First-principles data

According to ωB97M-V/SMD//B3LYP-D4, the second transition state in the aqueous cleavage of the Si-Si bond of Si(SiH3)2(OH)-SiH3 (a cluster model of silicon) by HF (6 further explicit waters, etchant at 1 mol/L, associative path; at this point: Si-Si breaks) has a Wiberg bond index of the Si–Si bond to the leaving group of 0.07, a net atomic charge of the silicon centre from intrinsic atomic orbitals of 1.10 e and a leaving Si atom charge (IAO) of -0.27 e.